{"compound": "C", "space_group": "Fd-3m, #227", "system": "defect pair of a substitutional As impurity and a native C interstitial, charge 0, Cs symmetry, local vibrational mode: the 3rd highest of 4 found about its light atoms", "method": "HSE06 at r²SCAN's lattice", "remark": "the defect's name may not fit its relaxed structure; the defect has a further local mode, which wasn't calculated", "harmonic wavenumber [cm-1]": 1487}
{"compound": "β-Si3N4", "system": "defect pair of substitutional C on the N site and substitutional C on the Si site, charge -3, C1 symmetry, local vibrational mode: the highest of 2 found about its light atoms, mainly a stretch of C-C", "method": "HSE06 at r²SCAN's lattice", "remark": "further local modes may be missing", "harmonic wavenumber [cm-1]": 1492}
{"compound": "4H-SiC", "system": "native Si interstitial, 4H polytype, charge 0, Cs symmetry, local vibrational mode: the 2nd highest of 4 found about its light atoms, mainly a stretch of Si-Si, in a phonon gap", "method": "DFT-r2SCAN", "remark": "its lab check passed, but had no case like this; further local modes may be missing", "harmonic wavenumber [cm-1]": 714, "harmonic wavenumber (³⁰Si in place of ²⁸Si at the defect's Si) [cm-1]": 710, "harmonic wavenumber (³⁰Si in place of ²⁸Si at a Si 2.14 Å from the defect's Si) [cm-1]": 709}
{"compound": "low-cristobalite SiO2(101) (NH2 coverage: 4.9 nm⁻²)", "system": "band of the umbrella of CH3 bonded to N (3 modes per cell) at the reacting site after the step N-H* + Hf(NEtMe)4 → N-Hf(NEtMe)3* + HNEtMe, supercell cross-section 1.6 nm²", "method": "DFT-PBEsol", "remark": "such values missed their lab check in r2SCAN+rVV10; one of several forms of this termination; the product may have lower forms", "harmonic wavenumber (intensity-weighted mean) [cm-1]": 1370}